Simulation summary

- In3Al2As5 (space group R3m), +1.5% uniaxial strain along [0001]: DFT (PBEsol) average volume per atom 26.2 Å³ per atom
- orthorhombic V<sub>6</sub>B<sub>3</sub>C (space group No. 38): MS-B86bl average volume per atom 9.6 Å³ per atom
- trigonal Ba<sub>3</sub>SrNb<sub>2</sub>O<sub>9</sub> (space group No. 164): HSE06+BSE lowest direct exciton binding energy 0.750 eV, lowest dipole-allowed exciton energy 4.047 eV, index of refraction n at a wavelength of 589 nm accounting for electron-hole attraction 2.185
- orthorhombic In<sub>2</sub>Ga<sub>3</sub>Sb<sub>2</sub>As<sub>3</sub> (space group No. 44): HSE06 hybrid DFT calculated energy band gap 0.28 eV
- rhombohedral NaLuPo<sub>2</sub> (space group No. 166): vdW-DF-C09 average volume per atom 32.0 Å³ per atom
- wurtzite BeO (space group No. 186), [0001]–[1-100] shear strain: +5.4%: r2SCAN meta-GGA average nearest-neighbor distance 1.632 Å, distance from beryllium to the closest atom in its first coordination shell 1.629 Å, longest Be–neighbour distance in the first coordination sphere 1.667 Å
- monoclinic Cd<sub>2</sub>GeO<sub>4</sub> (space group No. 12), with the lattice vectors of Cd<sub>2</sub>SnO<sub>4</sub>: DFT-LDA calculated energy band gap 0.32 eV [observed: unstrained Cd2GeO4 (amorphous): optical gap 3.4 eV]
- orthorhombic YC<sub>2</sub> (space group No. 65): r2SCAN meta-GGA (remark: doubtful: the cells may differ in a second way, such as a distortion that only some of them made, so their differences needn't come from the stated change) ρ 5.673 g/cc, average nearest-neighbor distance 1.884 Å, average distance from C to its 3 nearest neighbors 1.884 Å [observed: YC2 (tetragonal, I4/mmm): density 4.53 g/cm³]
- trigonal SnC (space group No. 156), +1.6% isotropic strain within the (0001) plane: r2SCAN+D3(BJ)-ATM calculated energy band gap 0.85 eV
- Mg2LaZn2 (space group I4/mmm), -3% biaxial strain in the (110) plane, other dimensions held: r2SCAN meta-GGA (remark: without LO-TO splitting) highest-frequency Γ mode without LO–TO splitting 299 cm-1
- BeMgSn2As4 (space group I-42m): BEEF-vdW compression modulus 52 GPa
- hexagonal TiPdPt (space group No. 194): DFT (PBEsol) average volume per atom 15.1 Å³ per atom
- MgZnSi2P4 (space group I-4): PET-MAD-S 1.6+D3(BJ) (machine-learned potential) average volume per atom 19.7 Å³ per atom
- Cs2AgIrCl6 (space group P-3m1): MS-PBEl calculated energy band gap 2.25 eV
- AlLiTe2O8 (space group C2/m, No. 12), keeping the LiAlSe2O8 lattice: r2SCAN+D3(BJ) static dielectric constant κ 9.2
- tetragonal Cr<sub>2</sub>Pt<sub>3</sub> (space group No. 139): DFT (PBEsol) DOS within ~0.2 eV of E<sub>F</sub> 0.995 states/eV per atom, spin polarization around the Fermi energy 6.12 %, maximum local spin moment 0.317 μ_B
- rhombohedral COS (space group No. 160), under 1.5 GPa: rVV10 average volume per atom 17.9 Å³ per atom
- monoclinic Ba<sub>5</sub>Te<sub>3</sub>SSe (space group No. 8), [001]–[010] shear strain: +5.4%: r2SCAN meta-GGA lowest optical phonon frequency at Γ (imaginary shown as negative) 43.72 cm-1
- CaF2-type CoSi<sub>2</sub>, -1% isotropic strain within the (111) plane: SCAN+rVV10 DOS within ~0.2 eV of E<sub>F</sub> 0.320 states/eV per atom, average Fermi velocity 7.875 10⁵ m/s, strain energy E<sub>s</sub> 2.442 meV atom⁻¹, average in-plane stress (tensile positive) -3.248 GPa
- orthorhombic Al<sub>2</sub>AsSbO<sub>8</sub> (space group No. 65): r2SCAN+rVV10 average volume per atom 9.5 Å³ per atom
- L11 PtCu (space group No. 166), +3% isotropic strain within the (11-20) plane: r2SCAN meta-GGA average volume per atom 14.1 Å³ per atom
- orthorhombic InBPAs (space group No. 25): HSE06 hybrid DFT (remark: without LO-TO splitting) highest-frequency Γ mode without LO–TO splitting 796 cm-1
- smithsonite (ZnCO<sub>3</sub>), -2% isotropic strain within the (11-20) plane: r2SCAN meta-GGA strain energy E<sub>s</sub> 5.526 meV atom⁻¹, average in-plane stress (tensile positive) -4.891 GPa
- tetragonal Mg<sub>4</sub>GaSn (space group No. 123): MS-B86bl average volume per atom 24.8 Å³ per atom
- trigonal YScGaN<sub>3</sub> (space group No. 156): r2SCAN meta-GGA E<sub>form</sub> -1.39 eV atom⁻¹
- trigonal In<sub>3</sub>NAs<sub>2</sub> (space group No. 156), +3% [0001] uniaxial strain, lateral dimensions fixed: DFT (PBEsol) (remark: doubtful) resistivity ρ at 300 K 84.0 micro-ohm cm
- hexagonal Hf<sub>4</sub>SbC<sub>2</sub>As (space group No. 187): DFT (PBEsol) elastic tensor component C<sub>33</sub> 291.6 GPa, elastic tensor component C<sub>44</sub> 130.0 GPa, Poisson's ratio (Voigt–Reuss–Hill average) 0.280, speed of sound (longitudinal, polycrystalline) 4.828 km s⁻¹, isotropic aggregate V<sub>S</sub> 2.669 km s⁻¹, elastic Debye temperature θ<sub>D</sub> 350.1 K
- trigonal PbGeSi<sub>4</sub> (space group No. 156): r2SCAN meta-GGA (remark: without LO-TO splitting) highest-frequency Γ mode without LO–TO splitting 473 cm-1
- hexagonal CrPb<sub>2</sub> (space group No. 181): DFT-LDA net magnetic moment μ 1.36 μB per atom
- monoclinic Ba<sub>2</sub>ZnO<sub>2</sub>Br<sub>2</sub> (space group No. 12), with the lattice vectors of Sr<sub>2</sub>ZnO<sub>2</sub>Br<sub>2</sub>: DFT (PBEsol) (remark: without LO-TO splitting) highest-frequency Γ mode without LO–TO splitting 718 cm-1
- orthorhombic ScGaAl<sub>3</sub>N<sub>5</sub> (space group No. 44): r2SCAN meta-GGA E<sub>form</sub> -1.41 eV atom⁻¹
- trigonal CdCo<sub>2</sub>O<sub>3</sub> (space group No. 156): HSE06 hybrid DFT (remark: not the ground state) average volume per atom 13.3 Å³ per atom